Calculated properties

- amorphous SiO$_2$ capacitor with TiN(001) electrodes and 1.7 excess O atoms per nm², Si atom (bonded to 2 O at 1.63 to 1.73 Å, 1 C at 1.74 Å and 1 N at 1.83 Å; bonded to the added C; 1.9 Å into the amorphous SiO2 from the electrode's outer plane) at C on O's site (2.7 Å into the amorphous SiO2 from the electrode's outer plane) in a stack: PBEsol ΔSCF on r2SCAN geometries (remark: atoms' shifts narrowly missed their lab check; one small model of the interface; atoms move off their sites; the oxide's binding energies are probably too high) Si 2p CEBE (zero at E$_F$, scale calibrated to one measured line) 101.62 eV
- Al(Me-amd)(CH3)2 adsorbed on Cu(111), Me-amd: N,N'-dimethylacetamidinate: r2SCAN+rVV10//rev-vdW-DF2 (remark: the same calculation in rev-vdW-DF2 missed its lab check on binding energies) harmonic free energy of adsorption at 10 Pa and 200 °C 0.23 eV, harmonic free energy of adsorption at 10 Pa and 300 °C 0.56 eV, harmonic free energy of adsorption at 10 Pa and 400 °C 0.89 eV
- amorphous mixed oxide of indium, gallium and zinc in the atomic proportions 1:2:1, Ga atom (bonded to 4 O; 3.27 Å from the defect) at interstitial H (charge -1; as H on metal; nearest metals Zn at 1.6 Å, In at 1.9 Å, Ga at 2.8 Å, In at 2.9 Å and In at 2.9 Å): r2SCAN (remark: not checked against measurements; a learned potential made the glass; usually not the lowest form at this charge; without the cell's charged background, about 0.2 eV higher per unit of positive charge; with the core hole its sign may differ) initial-state Ga 1s core-level binding energy shift relative to the Ga average in the defect-free film -0.46 eV, change in the atom's initial-state Ga 1s binding energy on introducing the defect -0.19 eV
- hybrid organosilica glass (SiCOH) with CH$_2$ substituted for one in four bridging oxygens (simulation cell Si$_{32}$C$_{16}$O$_{48}$H$_{32}$), reaction Si-C + NH3 → Si-NH2 + H-C of one molecule with one Si-C bond, at one 1.87 Å bond picked as typical, with the attacked Si bonded to 2 O and 2 C, and the leaving C to 2 H and 2 Si at angles of 108°, 108° and 120° to the bond: PBE0-D3(BJ) on r2SCAN+rVV10 geometries (remark: the same calculation in r2SCAN+rVV10 missed its lab check on reaction energies; the glass is a bond-switching model) energy of the product minus that of the free molecule plus the empty glass 0.46 eV
- reaction Ti(CH3CH(CH3)O)4* → Ti(CH3CH(CH3)O)3(CH3C(CH3)O)* + H* on Si-terminated C54-TiSi2(111): rev-vdW-DF2 (remark: this method puts whole depositions too far uphill) ΔE$_{rxn}$ (species adsorbed separately) 0.57 eV
- clean Mo(110), Br atom (bonded to 3 Mo of the surface; one of 2 alike) of reacted Br2 (split into 2 × Br (on Mo)), coverage 0.89 per nm²: RPBE ΔSCF on r2SCAN+rVV10 geometries (remark: other products may be lower) bromine 3d5/2 electron binding energy below the Fermi level after calibration against a single experimental peak 69.71 eV
- intermediate in the aqueous oxidation of the Ge-Ge bond of GeH(GeH3)F-GeH3 (a cluster model of germanium) by H2O2, 3 further explicit waters, etchant at 1 mol/L, multistep oxidation; at this point: adduct: B3LYP-D4/C-PCM distance between the central Ge and the leaving Ge 2.444 Å, Ge–O bond distance (new bond) 2.032 Å, angle subtended at the central atom by the added group and the leaving group 95 deg
- amorphous InGaZnO4 (cooled at 3 K/ps), Ga atom (bonded to 4 O; 3.19 Å from the defect) at interstitial H (charge +1; as a hydroxyl; nearest metals Ga at 2.3 Å, Ga at 2.6 Å, In at 2.8 Å, In at 3.1 Å and In at 3.1 Å): r2SCAN (remark: not checked against measurements; a learned potential made the glass; without the cell's charged background, about 0.2 eV higher per unit of positive charge; with the core hole its sign may differ) initial-state Ga 1s core-level binding energy shift relative to the Ga average in the defect-free film 0.06 eV, change in the atom's initial-state Ga 1s binding energy on introducing the defect 0.07 eV
- Pd$_2$Si (space group P$\bar{6}$2m), palladium–silicon divacancy: r2SCAN (remark: this method missed its lab check on diffusion in compounds; a lower path may exist; may depend on the cell's size; the crystal distorts easily, so it may depend on the cell) basal-plane migration energy 0.85 eV, activation energy for diffusion in the basal plane (formation + migration), stoichiometric crystal at 300 °C 3.08 eV, E$_m$ (⊥ c) from the lowest metastable minimum on the path 0.77 eV, migration energy E$_m$ (∥ c) 0.44 eV, c-axis diffusion activation energy Q, E$_f$ + E$_m$, stoichiometric composition at 300 °C 2.66 eV, E$_m$ (∥ c) from the lowest metastable minimum on the path 0.41 eV
- C (space group Fd$\bar{3}$m), periodically ordered alloy containing 1 N_C per 16 C lattice sites, neutral C15N cell of symmetry R3m, in shear on (111) along [11-2], other stresses relaxed: r2SCAN (remark: the cell distorts with no load, and only one orientation of that was followed) strain energy at 9.6% shear strain 70.3 meV/atom
- Ge_Mo point defect in suspended monolayer 2H-MoSe$_2$: rev-vdW-DF2 (remark: such values missed their lab check) (+/0) CTL above the VBM -0.05 eV, (+/0) CTL below the CBM 1.54 eV, absolute (+1/0) transition level (vacuum level = 0) -5.58 eV, (0/-) CTL above the VBM 0.79 eV, (0/-) CTL below the CBM 0.71 eV, absolute (0/-1) transition level (vacuum level = 0) -4.75 eV
- Ir_Al at the Σ5 (310)[001] STGB of CsCl-type IrAl, one antisite atom per 0.85 nm²: r2SCAN (remark: not checked against measurements) Rice-Wang change in cleavage energy per antisite atom, negative when the antisite atom embrittles, with the atom at its minimum-energy site on either fracture surface 1.16 eV, change in the work of separation per unit area for an antisite atom at its lowest-energy site on either of the two fracture surfaces 0.22 J m⁻², E$_{seg}$^FS, antisite from bulk IrAl to its most stable site on either fracture surface (negative = binding) -0.60 eV
- FeF$_2$(OH)(H$_2$O)$_3$⁻ (aq), octahedral, quintet: B3LYP-D4/C-PCM with 12 explicit outer waters mean length of the Fe–F bonds 2.089 Å, average Fe–O(hydroxide) bond length 2.021 Å, mean Fe–O(water) bond distance 2.281 Å, number of hydrogen bonds accepted from the solute by outer-shell water molecules 7, hydrogen-bond number N$_{HB}$ (donor: outer waters, acceptor: solute) 8
- H-covered Si(001)-2×1, reaction H* + H* → H2(g) (recombinative desorption; both atoms leave one Ge atom) with both atoms from the first of two neighbouring top atoms that aren't dimerised (GeH-H and GeH-H), 2.36 nm² cell: r2SCAN+rVV10 (remark: this method missed its lab check on barriers) barrier height 1.67 eV, E$_a$,rev (from adsorbed products) 0.52 eV
- aqueous cleavage of the Si-N bond of Si(NH2)-NH at a corner of the cage Si4(NH)6, whose other corners bear H (a cluster model of silicon nitride) by acid hydrolysis with H3O⁺, 3 further explicit waters, etchant at 1 mol/L, associative path: LC-ωPBE-D3(BJ)/SMD//B3LYP-D4 (remark: this method missed its lab check; the change with temperature is unreliable; ωB97M-V's Si-N barriers are far below those from measured etch rates) log10 of the Eyring rate constant per bond (s⁻¹) at 80 °C and 1 M etchant 9.9, log10 of the Eyring rate constant per bond (s⁻¹) at 160 °C and 1 M etchant 10.4
- wurtzite GaN (space group P63mc), vacancy on N's site, charge +1: PBEsol (remark: a lower structure may have been missed; this charge state may not be the stable one) d(vac–Ga) for the 3 Ga atoms closest to the vacancy 1.96 Å, vacancy–Ga distance (4th nearest Ga atom) 1.99 Å
- Al (space group Fm-3m), Mg migration by the vacancy mechanism, path: the lowest for long-range travel, on Al's site, paired with a vacancy of Al: RPBE migration barrier E$_m$ 0.54 eV
- gas-phase reaction e + GeH(NH$_2$)$_2$ → Ge(NH$_2$)$_2$ + H⁺ + 2e: CCSD(T)//ωB97X-D3(BJ) (remark: not checked against measurements) thermodynamic threshold (T = 0 K) 14.76 eV
- CuAl2 (space group I4/mcm), free-standing 0.57 nm thick (110) film, 5 atomic layers, both faces Al-terminated and cut 1.35 Å above the next Al layer, with 4.9 O atoms/nm² adsorbed in an ordered layer on the top face: r2SCAN (remark: not checked against measurements) energy of adsorption per oxygen atom from 1/2 O$_2$, negative when bound, neglecting zero-point vibrations -4.28 eV
- the aqueous cleavage of the Si-O bond of Si(OH)2F-OSiH3 (a cluster model of SiO2) by OH⁻, 3 further explicit waters, etchant at 1 mol/L, associative path: ωB97M-V/SMD//B3LYP-D4 (remark: this method missed its lab check) gas-phase electronic energy component of the Gibbs free energy of activation at 25 °C 58.7 kJ/mol, continuum solvation correction ΔΔG_solv to the free-energy barrier at 25 °C -7.2 kJ/mol, zero-point component ΔE$_{ZPE}$ of the Gibbs activation energy at 25 °C -4.1 kJ/mol, thermal enthalpy component of the free energy barrier at 25 °C -4.5 kJ/mol, entropic barrier −TΔS‡ at 25 °C 10.9 kJ/mol
- the reaction SiH4* → SiH3* + H* on Rh(111) precovered with 4.0 Cl per nm², 1.01 nm² cell: RPBE//rev-vdW-DF2 (remark: not checked against measurements; an adsorbed state may be short-lived; it may split as it lands) ΔE$_{rxn}$ (species adsorbed separately) -1.45 eV
- gas-phase ion-pair formation e⁻ + OEt → C2H5⁺ + O⁻ + e⁻, parent molecule: ethoxyl radical: ωB97M-V//ωB97X-D3(BJ) (remark: not checked against measurements; a structure keeps a stray imaginary mode) thermodynamic threshold (T = 0 K) 10.55 eV
- interstitial C near the interface of SiO2 on 4H-SiC(11-20), 0.9 Å into the 4H-SiC from interface 1, bonded to 1 C + 2 Si at charge +2, bonded to 1 C + 3 Si at charge -2: r2SCAN (remark: one site in one model; a lower state of another sort isn't counted; the defect moves or rebonds away from this site; not converged with the cell's size; the same calculation in HSE06 missed its lab check) effective electron correlation energy, U_eff, of the defect in charge state -1 0.00 eV
- the reaction TaNI2* → TaNI* + I* on N-terminated ε-TaN(10-11): optB88-vdW//rev-vdW-DF2 (remark: this method puts whole depositions too far uphill) ΔE$_{rxn}$ (species adsorbed separately) -0.08 eV
- gaseous ZrHCl2, name: dichlorohydridozirconium: binary-encounter-Bethe (BEB) theory on Hartree-Fock orbitals with an ωB97M-V threshold (remark: not checked against measurements; Hartree-Fock's electronic state may differ from DFT's) 10 eV total electron ionisation (EI) cross-section 0.234 Å², 12 eV total electron ionisation (EI) cross-section 0.477 Å², 15 eV total electron ionisation (EI) cross-section 1.85 Å², 20 eV total electron ionisation (EI) cross-section 4.75 Å², 30 eV total electron ionisation (EI) cross-section 8.14 Å², 50 eV total electron ionisation (EI) cross-section 10.6 Å²
- monoclinic HfO2 (space group P21/c), F on O's site next to interstitial F, charge -1, spin 1/2, on the O site with 3 Hf at a mean 2.08 Å, about C1 symmetry, nucleus: O with 4 Hf at 2.12 to 2.30 Å, 2.12 Å from the atom with the most spin: r2SCAN on HSE06 geometries ¹⁷O C$_Q$ 0.33 MHz, Voronoi spin population of the atom 0.074 electrons
- clean Ru(0001), reaction HfCp2Cl2 → Hf(C5H5)2Cl* + Cl* (HfCp2Cl2 = dichlorobis(cyclopentadienyl)hafnium), 1.01 nm² cell: optB88-vdW//r2SCAN+rVV10 (remark: not checked against measurements; other bonds change too) reaction energy from the separated reactants to the adsorbed products -1.97 eV
- WSi$_2$ (space group I4/mmm), sodium hopping between interstitial positions: r2SCAN (remark: not checked against measurements; may not be converged with the cell's size) E$_{sol}$ of Na at the highest saddle point (μ_Na = E$_{bulk}$) 10.34 eV
- aqueous conversion of [Ru(HO2)(OH)3(H2O)2] (octahedral, triplet, ligand bound by 1 O, protonated at O) to [Ru(HO2)(OH)3(H2O)2] (octahedral, singlet, ligand bound by 1 O, protonated at O), ligand, in any protonation state: peroxide: r2SCAN-D4/SMD//B3LYP-D4 with no outer waters (remark: not checked against measurements) ΔG⦵ at 25 °C 14.3 kJ/mol
- SiCO glass without hydrogen (carbon content 9 at.%, represented by Si$_{42}$C$_{10}$O$_{64}$), reaction Si-O + H2O → Si-OH + H-O of one molecule with one Si-O bond, at one 1.68 Å bond picked for a low transition state and for a low product, with the attacked Si bonded to 3 O and 1 C, and the leaving O to 2 Si at an angle of 125° to the bond: rev-vdW-DF2 on r2SCAN+rVV10 geometries (remark: not checked against measurements; the glass is a bond-switching model) pre-reactive complex energy relative to the separated reactants (free molecule and empty glass) -0.50 eV
- HF (solvent: water), singlet: B3LYP-D4/C-PCM with no outer waters harmonic wavenumber 3913 cm-1
- m-Hf$_{0.5}$Zr$_{0.5}$O$_2$ ($\bar{1}$11) slab in vacuum (P21/c, 3 cation layers), Hf and Zr in alternate planes, with 4 H2O taken up on each face per 44 Å² cell: r2SCAN+rVV10 (remark: not checked against measurements) avg. cation Bader charge, cation layer no. 1 from surface, avg. of both faces 2.67 e, avg. cation Bader charge, cation layer no. 2 from surface, avg. of both faces 2.67 e